First-principles data

intermetallic Sr<sub>2</sub>CuPdAl<sub>6</sub> [#38] was studied in DFT-HSE06, where its formation energy equals -0.44 eV/atom.
Mo<sub>2</sub>S<sub>2</sub>SeTe [#8] (+2% biaxial strain parallel to (100), zero out-of-plane strain) was studied in r2SCAN+D3(BJ), where its energy relative to the unstrained cell equals 11.47 meV/atom and its mean in-plane stress, positive in tension equals 4.378 GPa.
the indium gallium aluminum antimonide InGa<sub>2</sub>Al<sub>2</sub>Sb<sub>5</sub> [#119] was studied in DFT-HSE06, where its calculated band gap equals 1.00 eV.
LaAuZnGa2 [I-4m2] (on the lattice of LaCuZnGa2) was studied in LAK, where its calculated band gap equals 0.00 eV.
intermetallic NbTa<sub>2</sub>Mo<sub>3</sub> [#38] was studied in DFT-HSE06, where its density of states within about 0.2 eV of the Fermi level equals 0.567 states/eV per atom.
the aluminum yttrium oxide AlYO<sub>3</sub> [#11] was studied in DFT-r2SCAN, where its density equals 3.956 g/cm³, its mean distance to the nearest neighbour equals 1.938 Å, its lattice constant a equals 5.038 Å, its lattice constant b equals 3.195 Å, its lattice constant c equals 8.681 Å and its β of the conventional cell equals 100.1 °. When AlYO3 (Pnma) is measured, the density is 5.37 g/cm³ (298 K, Ce-activated).
SiSn [#8] was studied in DFT-PBEsol, where its density of states within about 0.2 eV of the Fermi level equals 0.080 states/eV per atom.
the zirconium rhenium tin sulfide ZrReSn<sub>2</sub>S<sub>8</sub> [#12] was studied in r2SCAN+D3(BJ)-ATM+SOC, where its volume equals 22.7 Å³/atom.
LiNbOsGe [F-43m] was studied in SCAN, where its formation energy equals -0.53 eV/atom.
Within DFT-r2SCAN, CsAlSi [P-6m2] (remark: without LO-TO splitting) is found to have a highest zone-center phonon frequency of 434 cm-1.
intermetallic FeAlGa [#43] was studied in SevenNet-0 (machine-learned potential), where its bulk modulus equals 124 GPa.
Within DFT-r2SCAN, the barium zinc gallium silicide BaZn<sub>2</sub>GaSi [#107] is found to have a density of states within about 0.2 eV of the Fermi level of 0.319 states/eV per atom.